Task: estimate the DFT (r2SCAN) result for CaCO₃ in P6₃/mmc.
Answer: E_form -2.33 eV/atom
In experiments on CaCO3 (α (calcite)), the formation enthalpy is -1208 kJ/mol (298 K).

Q: What does r²SCAN+rVV10 give for ZnSeF₆ in R-3?
A: The crystal density is 4.33 g/cm^3, the decomposition energy ΔEd (compound minus competing phases) is 118 meV per atom and the cohesive energy (E_coh) is 3.22 eV/atom.